HfO6ScTa (Pbcn)
functional: HSE06, of the electrons alone, at long wavelengths
optical refractive index: 2.065
optical anisotropy Δn: 0.069

Mo2O23Re2Ta4 (R32)
functional: G₀W₀@r2SCAN
calculated G0W0 band gap: 2.31 eV

InScSe2 (P63/mmc), (0001)-oriented surface
functional: r2SCAN+rVV10
remark: may be polar
surface energy γ: 0.65 J m⁻²

Ba2LaPd4Y (Pm)
functional: DFT (r2SCAN)
G: 17 GPa
modulus of elasticity in tension: 46 GPa

Ni6GaGe2Sb (Pmc21)
functional: DFT (r2SCAN)
energy relative to competing phases: 26 meV/atom
DOS at the Fermi level: 0.56 per eV per atom

O3TeTl2 (Pban)
functional: DFT (r2SCAN)
formation energy: -1.01 eV atom⁻¹

AlGaNi2 (Fm-3m)
functional: DFT (r2SCAN)
density: 7.54 g/cm^3
energy relative to competing phases: 22 meV/atom
cohesive energy: 4.44 eV atom⁻¹
DOS at the Fermi level: 0.40 per eV per atom

SiC2H3F3 (Pma2), (010)-oriented surface
functional: r2SCAN+rVV10
surface energy γ: 0.09 J m⁻²

La6Cu5Sb8 (I-4)
functional: DFT (PBEsol)
density: 7.70 g/cm^3
energy relative to competing phases: 2 meV/atom
DOS at the Fermi level: 0.34 per eV per atom

N21Y17Zr2 (C2/m)
functional: DFT (r2SCAN)
remark: with most of the surface rearranged
degree of elongation of the equilibrium particle shape: 1.04
flatness of the equilibrium crystal habit: 1.08
surface energy weighted by Wulff facet area fractions: 1.07 J m⁻²
E_f of a 5 nm nanoparticle: -1.665 eV atom⁻¹
equilibrium morphology sphericity: 0.81

CuHf2N5Sc2 (R-3m)
functional: DFT (r2SCAN)
density: 7.86 g/cm^3
energy relative to competing phases: 26 meV/atom
cohesive energy: 6.59 eV atom⁻¹

B8Cd2Hf5 (P-3m1)
functional: DFT (r2SCAN)
cell volume per atom: 12.2 A^3/atom